Calculated properties

r2SCAN+U run on Ga7RhMo8O32 in Fmm2 (remark: the magnetic order is undecided) finished: maximum on-site magnetic moment = 0.56 μ_B, saturation magnetisation μ_0M_s = 0.00 T, lowest energy among non-FM spin configurations, referenced to FM = -7 meV per magnetic atom
DFT-r2SCAN run on In3AsTe2 in Immm finished: heat of formation = -0.33 eV per atom
DFT-HSE06 run on BaTm2ZnO5 in Pnma (remark: 4f levels left out) finished: calculated band gap E_g = 4.75 eV
r2SCAN+rVV10 run on LaNi4Pt in Cmmm finished: average vacancy-set energy = 1.56 eV
r2SCAN+rVV10 run on YZr4N6 in C2/m finished: G = 132 GPa, elastic modulus (E) = 326 GPa
r2SCAN+U run on Mn3Cr2Si3O12 in Ia-3d finished: calculated minimum vertical gap between the valence and conduction bands = 3.28 eV
DFT-r2SCAN run on MnCo2Ga4 in R-3m, (01-15) surface finished: surface energy γ = 1.42 J/m2
DFT-r2SCAN run on SrCu3Si2 in P6/mmm finished: heat of formation = -0.15 eV per atom
DFT-r2SCAN run on MgPt2Al in Fm-3m finished: heat of formation = -0.97 eV per atom
DFT-r2SCAN run on La3Ni4P4O2 in I4/mmm, beryllium in an interstitial position finished: excess volume of the cell with one added Be atom over the pristine cell = 16.9 Å^3, ΔM_tot of the cell on adding one Be atom = 0.00 μ_B
DFT-r2SCAN run on TiV2N(110) surface in C2221 finished: surface energy γ = 2.81 J/m2
the study of a defect (r2SCAN, against HSE06's band edges, with one trapped carrier's self-interaction removed) run on stannite CuZn2InS4 in I-42m, substitutional sodium impurity at the indium site finished: defect formation energy for a midgap Fermi level, minimized over the allowed atomic chemical potentials = 1.66 eV
DFT-r2SCAN run on KNa2GdBr6 in R3 (remark: the magnetic order is undecided) finished: maximum on-site magnetic moment = 6.97 μ_B, saturation magnetisation μ_0M_s = 0.24 T, lowest energy among non-FM spin configurations, referenced to FM = 0.0 meV per magnetic atom
r2SCAN+rVV10 run on W2O4(PO4) in P212121 finished: total magnetic moment per atom = 0.00 μB per atom
DFT-r2SCAN run on NbPt2Zn in P4/mmm, neutral Nb vacancy finished: change in net magnetic moment per vacancy = 0.00 μ_B
DFT-HSE06 run on Mg2HgTe3 in Cc finished: total magnetic moment per atom = 0.00 μB per atom
DFT-r2SCAN run on wurtzite-stannite copper zinc silicon sulfide finished: calculated minimum vertical gap between the valence and conduction bands = 1.79 eV [lab value: smallest direct gap 3.39 eV (wurtz-stannite, single crystal, E perpendicular to c, extrapolated to 0 K, piezoreflectance)]
DFT-r2SCAN run on HfZrC in Imma finished: weighted surface energy γ̄ (Wulff shape) = 2.074 J/m2, flatness of the crystal's equilibrium form = 1.01, elongation of the Wulff shape = 1, Wulff shape sphericity Ψ = 0.90, formation energy ΔE_f for a 5 nm crystallite = -0.460 eV per atom
DFT-r2SCAN run on LaRu4B4 in P42/n, (130) surface finished: r2SCAN E_ads(H2O, molecular) = -1.06 eV
the study of adsorption in HSE06 (starting from r2SCAN's structures) run on Nb3GaSi in Cmmm, (001) surface finished: HSE06-calculated hydrogen adsorption energy ΔE_H = -1.049 eV
r2SCAN+rVV10 run on Mg4CdTe5 in P3m1, interstitial Ag (remark: may include the filling of a band) finished: E_b of one added Ag atom = -1.76 eV
DFT-r2SCAN run on Cu2InAlSeS3 in P1 finished: volumetric mass density = 4.49 g/cc, decomposition energy ΔE_d (compound minus competing phases) = 25 meV per atom, atomization energy per atom = 3.91 eV per atom
the study of adsorption in HSE06 (starting from r2SCAN's structures) run on CrVMoO7 in P-1, (010) surface finished: HSE06-calculated hydrogen adsorption energy ΔE_H = -0.52 eV
DFT-HSE06 run on Sr5Ti2N6 in C2/c finished: calculated minimum vertical gap between the valence and conduction bands = 2.59 eV, calculated band gap in the presence of spin-orbit coupling = 2.59 eV
QSGW with the vertex run on Cu2In2Te3S in C2 finished: E_g (QSGW with vertex corrections) = 1.12 eV, E_g^dir (QSGW + vertex) = 1.12 eV
DFT-r2SCAN run on Zn17RhW18N36 in C2/m, (100) surface finished: surface energy γ = 2.35 J/m2
r2SCANh run on MgBe7Cd8Sn16P32 in P-4 finished: average volume per atom = 22.7 Å³/atom
DFT-r2SCAN run on CaPdCu(112) surface in Pnma finished: surface energy γ = 1.03 J/m2
DFT-r2SCAN run on ZrNiSi(101) surface in Pnma, nonmagnetic calculation finished: workfunction = 3.41 eV
DFT-r2SCAN run on rocksalt lanthanum antimonide(100) surface in Fm-3m finished: workfunction = 3.88 eV
r2SCAN+rVV10 run on La3Pd2Tl3 in P-62m finished: total magnetic moment per atom = 0.00 μB per atom
DFT-r2SCAN run on FePtSb4 in P21/c, (001) surface finished: workfunction = 4.83 eV